Pd8SnSi2 (space group C2/m), 119Sn Mössbauer spectrum by r2SCAN meta-GGA => Sn Mössbauer shift δ (w.r.t. CaSnO₃ or SnO₂) 1.67 mm/s, electric quadrupole splitting at the tin nucleus 1.04 mm/s, EFG tensor eigenvalue Vzz for Sn -12.0 ×10²¹ V/m², (Vxx − Vyy)/Vzz at the Sn site 0.56
Ca3Ni8Sn (space group R3m), 119Sn Mössbauer spectrum by r2SCAN meta-GGA => Sn Mössbauer shift δ (w.r.t. CaSnO₃ or SnO₂) 1.83 mm/s, electric quadrupole splitting at the tin nucleus -0.07 mm/s, EFG tensor eigenvalue Vzz for Sn 0.86 ×10²¹ V/m², (Vxx − Vyy)/Vzz at the Sn site 0.00
EuHgSn (space group P63mc), 119Sn Mössbauer spectrum by r2SCAN meta-GGA => Sn Mössbauer shift δ (w.r.t. CaSnO₃ or SnO₂) 1.99 mm/s, electric quadrupole splitting at the tin nucleus -0.06 mm/s, EFG tensor eigenvalue Vzz for Sn 0.78 ×10²¹ V/m², (Vxx − Vyy)/Vzz at the Sn site 0.00
SnHgAg₂TeS₃ (space group Cm, no. 8), Mössbauer hyperfine parameters of 119Sn by r²SCAN+rVV10 => Sn Mössbauer shift δ (w.r.t. CaSnO₃ or SnO₂) 1.58 mm/s, electric quadrupole splitting at the tin nucleus 0.07 mm/s, EFG tensor eigenvalue Vzz for Sn -0.78 ×10²¹ V/m², (Vxx − Vyy)/Vzz at the Sn site 0.37